According to r²SCAN, an Al atom occupying a B lattice site in cubic BAs (space group No. 216) has a distance between Al and its nearest neighbor As in the 0 charge state of 2.26 Å and an off-centre displacement of the Al atom at charge 0 of 0.01 Å.
According to HSE, interstitial Al in GaAs has a distance between Al and its nearest neighbor As in the +3 charge state of 2.46 Å.